Simulation summary

Compound  System  Functional  Remark  Spacing between cation layers 1 and 2 (counted from the polarization's positive face) [Å]  Spacing between cation layers 2 and 3 (counted from the polarization's positive face) [Å]  Spacing between cation layers 3 and 4 (counted from the polarization's positive face) [Å]
free-standing (001) slab of polar orthorhombic (Pca21) Hf0.5Zr0.5O2 with 4 cation layers  polar axis c, Hf and Zr in alternate planes, in-plane lattice relaxed, with areas as cut, bare, faces named by its polarization as cut  r2SCAN+rVV10  not checked against measurements; the film left that phase as it relaxed, and what it became depends on the search  2.425  2.878  2.425